DFT results

PtAu in R-3m was studied in DFT-PBEsol, where its density ρ equals 20.42 g/cm3, its average distance from each atom to its closest neighbor equals 2.807 Å, its unit-cell edge length a equals 2.807 Å, its c lattice constant equals 14.01 Å and its average Au-site bond length (12 nearest neighbors) equals 2.825 Å.